Simulation summary

Crystal	Symmetry	System	Method	Remark	Result
hexagonal C1 Si1	P6₃mc	B_C at the Si-core 90° Shockley partial in the basal plane, 4H polytype, Burgers vector 1/3⟨1-100⟩, line along ⟨11-20⟩, glide plane (0001), core structure: glide set, with the double-period reconstruction, one defect per 12.3 Å of line	HSE06 on r2SCAN geometries	the same calculation in r2SCAN missed its lab check in Si	binding energy to the dislocation in charge state -1 (positive = attractive) 0.97 eV; binding energy to the dislocation in charge state +1 (positive = attractive) 3.30 eV
W	Im-3m	interstitial S at the 1/2⟨111⟩ 71° mixed dislocation, Burgers vector 1/2⟨111⟩, line along ⟨111⟩, glide plane (110), one defect per 8.2 Å of line	DFT (PBEsol)	the same calculation in r2SCAN missed its lab check	E_b to the dislocation, positive if attractive 6.20 eV
hexagonal Ga1 N1	P6₃mc	indium on the gallium sublattice at a threading screw dislocation with b = [0001], pure screw, b = [0001] along its own line, minimum-energy core found, single defect in a cell 10.4 Å long along the line	HSE06 on r2SCAN geometries	the same calculation in r2SCAN missed its lab check in Si	binding energy to the dislocation in charge state 0 (positive = attractive) 0.65 eV
Si	Fd-3m	As on Si's site at the 30° Shockley partial, Burgers vector 1/6⟨112⟩, line along ⟨110⟩, glide plane (111), core structure: glide set, with its core atoms paired along the line, one defect per 15.4 Å of line	DFT (r2SCAN)	this method missed its lab check	binding energy to the dislocation in charge state +1 (positive = attractive) 0.11 eV